{"formula": "Ca4Pd2Ga3", "sg": "C2/m", "xc": "r2SCAN meta-GGA", "Bader volume averaged over Ca sites [Å^3]": 16.9, "Bader volume averaged over Pd sites [Å^3]": 28.2, "Bader volume averaged over Ga sites [Å^3]": 30.3}
{"formula": "triclinic PSSe3Y", "sg": "P-1", "xc": "r2SCAN+rVV10", "Bader volume averaged over Y sites [Å^3]": 15.2, "Bader volume averaged over P sites [Å^3]": 13.4, "Bader volume averaged over Se sites [Å^3]": 32.5, "Bader volume averaged over S sites [Å^3]": 29.7}
{"formula": "RhIrBr6", "sg": "C2", "xc": "r2SCAN+rVV10", "Bader volume averaged over Rh sites [Å^3]": 14.5, "Bader volume averaged over Ir sites [Å^3]": 16.2, "Bader volume averaged over Br sites [Å^3]": 29.5}
{"formula": "orthorhombic Au3Li3Zn2", "sg": "Immm", "xc": "r2SCAN meta-GGA", "Bader volume averaged over Li sites [Å^3]": 3.3, "Bader volume averaged over Au sites [Å^3]": 26.4, "Bader volume averaged over Zn sites [Å^3]": 14.6}